| compound | method | remark | result |
|---|---|---|---|
| junction between InAsSb (56.25% Sb) and InAlSb (75% In) (substrate: InAs0.4375Sb0.5625(001)) | HSE06 + spin-orbit coupling | a layer has next to no gap | electron barrier from the first layer into the second 0.698 eV; hole barrier from the first layer into the second -0.150 eV; calculated first layer's gap 0.0143 eV; calculated second layer's gap 0.562 eV |
| junction between GaAs and GaAsP (56.25% P) (substrate: GaAs0.4375P0.5625(001)) | HSE06 + spin-orbit coupling | - | electron barrier from the first layer into the second 0.241 eV; hole barrier from the first layer into the second 0.365 eV; calculated first layer's gap 1.42 eV; calculated second layer's gap 2.02 eV |
| junction between SiSn (6.25% Sn) and Si (substrate: Si0.9375Sn0.0625(001)) | HSE06 + spin-orbit coupling | - | electron barrier from the first layer into the second -0.139 eV; hole barrier from the first layer into the second 0.0982 eV; calculated first layer's gap 0.959 eV; calculated second layer's gap 0.918 eV |
| junction between InGaN (25% In) and AlGaN (37.5% Al) (substrate: ZnO(10−10)) | HSE06 + spin-orbit coupling | - | electron barrier from the first layer into the second 0.886 eV; calculated first layer's gap 2.42 eV; calculated second layer's gap 3.63 eV |
| junction between InAs and In0.125Ga0.875As0.3125Sb0.6875 (substrate: GaSb(001)) | HSE06 + spin-orbit coupling | - | electron barrier from the first layer into the second 0.536 eV; hole barrier from the first layer into the second -0.497 eV; calculated first layer's gap 0.263 eV; calculated second layer's gap 0.302 eV |
| In0.125Ga0.875As/InP on InP(001) | HSE06 + spin-orbit coupling | - | electron barrier from the first layer into the second 0.192 eV; hole barrier from the first layer into the second 0.576 eV; calculated first layer's gap 0.616 eV; calculated second layer's gap 1.38 eV |
| junction between Si and SiGe (28.125% Ge) (substrate: Si(001)) | HSE06 + spin-orbit coupling | - | electron barrier from the first layer into the second 0.0887 eV; hole barrier from the first layer into the second -0.296 eV; calculated first layer's gap 1.12 eV; calculated second layer's gap 0.916 eV |
| Al0.1875Ga0.8125N/In0.25Al0.3125Ga0.4375N on Al0.1875Ga0.8125N(0001) | HSE06 + spin-orbit coupling | - | electron barrier from the first layer into the second -0.555 eV; calculated first layer's gap 3.60 eV; calculated second layer's gap 2.90 eV |
| junction between Ge and AlAsP (12.5% P) (substrate: Ge(110)) | HSE06 + spin-orbit coupling | this method failed a lab check: barrier for electrons | electron barrier from the first layer into the second -0.0393 eV |
| junction between SrSn0.25Ti0.75O3 and SrTiO3 (substrate: SrSn0.25Ti0.75O3(001)) | a dielectric-dependent hybrid + spin-orbit coupling | this method failed a lab check: barrier for electrons | electron barrier from the first layer into the second -0.0138 eV |
| junction between SiGe (21.875% Ge) and Ge (substrate: Si0.875Sn0.125(110)) | HSE06 + spin-orbit coupling | - | electron barrier from the first layer into the second 0.289 eV; hole barrier from the first layer into the second -0.637 eV; calculated first layer's gap 0.950 eV; calculated second layer's gap 0.602 eV |
| junction between In0.375Al0.375Ga0.25As0.0625P0.8125Sb0.125 and InP (substrate: InP(001)) | HSE06 + spin-orbit coupling | - | electron barrier from the first layer into the second -0.400 eV; hole barrier from the first layer into the second 0.361 eV; calculated first layer's gap 1.42 eV; calculated second layer's gap 1.38 eV |
| junction between Ge and SiGe (68.75% Ge) (substrate: Si0.3125Ge0.6875(001)) | HSE06 + spin-orbit coupling | - | electron barrier from the first layer into the second -0.0923 eV; hole barrier from the first layer into the second 0.324 eV; calculated first layer's gap 0.699 eV; calculated second layer's gap 0.931 eV |
| InAs0.5625Sb0.4375/AlSb on AlSb(001) | HSE06 + spin-orbit coupling | a layer has next to no gap | electron barrier from the first layer into the second 1.25 eV; hole barrier from the first layer into the second 0.251 eV; calculated first layer's gap 0.0378 eV; calculated second layer's gap 1.54 eV |
| junction between Ge and Al0.25Ga0.75As0.9375P0.0625 (substrate: Ge(110)) | HSE06 + spin-orbit coupling | this method failed a lab check: barrier for electrons | electron barrier from the first layer into the second 0.176 eV |
| junction between In0.0625Al0.6875Ga0.25Sb and GaAsSb (93.75% Sb) (substrate: GaAs0.0625Sb0.9375(001)) | HSE06 + spin-orbit coupling | - | electron barrier from the first layer into the second -0.458 eV; hole barrier from the first layer into the second -0.236 eV; calculated first layer's gap 1.26 eV; calculated second layer's gap 0.561 eV |
| junction between InAs and InAsSb (18.75% Sb) (substrate: InAs(001)) | HSE06 + spin-orbit coupling | - | electron barrier from the first layer into the second 0.0529 eV; hole barrier from the first layer into the second -0.241 eV; calculated first layer's gap 0.300 eV; calculated second layer's gap 0.112 eV |
| In0.3125Al0.625Ga0.0625As/GaAs0.8125P0.1875 on GaAs(001) | HSE06 + spin-orbit coupling | - | electron barrier from the first layer into the second -0.132 eV; hole barrier from the first layer into the second -0.177 eV; calculated first layer's gap 1.77 eV; calculated second layer's gap 1.46 eV |
| junction between CaHfO3 and CaSnO3 (substrate: GdScO3(001)) | a dielectric-dependent hybrid + spin-orbit coupling | this method failed a lab check: barrier for electrons | electron barrier from the first layer into the second -2.13 eV |
| Si/Si0.53125Ge0.46875 on Si(001) | HSE06 + spin-orbit coupling | - | electron barrier from the first layer into the second 0.165 eV; hole barrier from the first layer into the second -0.493 eV; calculated first layer's gap 1.12 eV; calculated second layer's gap 0.795 eV |
| junction between In0.0625Ga0.9375As0.1875P0.8125 and In0.4375Ga0.5625As0.1875P0.8125 (substrate: AlAs0.5P0.5(001)) | HSE06 + spin-orbit coupling | - | electron barrier from the first layer into the second -0.114 eV; hole barrier from the first layer into the second -0.0525 eV; calculated first layer's gap 1.96 eV; calculated second layer's gap 1.79 eV |
| junction between AlGaP (75% Al) and GaP (substrate: AlP(001)) | HSE06 + spin-orbit coupling | - | electron barrier from the first layer into the second 0.391 eV; hole barrier from the first layer into the second -0.473 eV; calculated first layer's gap 2.23 eV; calculated second layer's gap 2.15 eV |
| junction between InP and InAlAs (50% In) (substrate: InP(001)) | HSE06 + spin-orbit coupling | - | electron barrier from the first layer into the second 0.221 eV; hole barrier from the first layer into the second -0.176 eV; calculated first layer's gap 1.38 eV; calculated second layer's gap 1.43 eV |
| junction between AlAs and AlP (substrate: AlAs0.3125P0.6875(110)) | HSE06 + spin-orbit coupling | - | electron barrier from the first layer into the second -0.109 eV; hole barrier from the first layer into the second 0.655 eV; calculated first layer's gap 1.64 eV; calculated second layer's gap 2.19 eV |
| junction between ZnCdSe (56.25% Zn) and InP (substrate: InP(110)) | HSE06 + spin-orbit coupling | this method failed a lab check: barrier for electrons | electron barrier from the first layer into the second 0.0343 eV |
| InAs/In0.8125Al0.1875As0.125P0.875 on In0.75Al0.25As(001) | HSE06 + spin-orbit coupling | - | electron barrier from the first layer into the second 0.651 eV; hole barrier from the first layer into the second 0.412 eV; calculated first layer's gap 0.316 eV; calculated second layer's gap 1.38 eV |
| junction between GaAs and In0.125Al0.5Ga0.375As0.1875P0.8125 (substrate: GaAs(001)) | HSE06 + spin-orbit coupling | - | electron barrier from the first layer into the second 0.0279 eV; hole barrier from the first layer into the second 0.573 eV; calculated first layer's gap 1.30 eV; calculated second layer's gap 1.91 eV |
| junction between Hg0.125Zn0.5Cd0.375S and ZnCdS (50% Zn) (substrate: MgS(001)) | HSE06 + spin-orbit coupling | - | electron barrier from the first layer into the second 0.209 eV; hole barrier from the first layer into the second 0.0833 eV; calculated first layer's gap 2.28 eV; calculated second layer's gap 2.57 eV |
| junction between SiGe (50% Ge) and Si0.5Ge0.40625Sn0.09375 (substrate: Si0.5Ge0.5(001)) | HSE06 + spin-orbit coupling | - | electron barrier from the first layer into the second -0.00312 eV; hole barrier from the first layer into the second -0.226 eV; calculated first layer's gap 0.968 eV; calculated second layer's gap 0.739 eV |
| junction between NaNbO3 and CaZrO3 (substrate: GdScO3(001)) | a dielectric-dependent hybrid + spin-orbit coupling | this method failed a lab check: barrier for electrons | electron barrier from the first layer into the second 2.44 eV |
| junction between CdMgSe (18.75% Cd) and CdMgS (81.25% Cd) (substrate: InP(001)) | HSE06 + spin-orbit coupling | - | electron barrier from the first layer into the second -0.688 eV; hole barrier from the first layer into the second 0.109 eV; calculated first layer's gap 3.01 eV; calculated second layer's gap 2.43 eV |
| junction between AlAsSb (81.25% Sb) and AlGaSb (12.5% Al) (substrate: GaSb(001)) | HSE06 + spin-orbit coupling | - | electron barrier from the first layer into the second -0.244 eV; hole barrier from the first layer into the second -0.481 eV; calculated first layer's gap 1.44 eV; calculated second layer's gap 0.716 eV |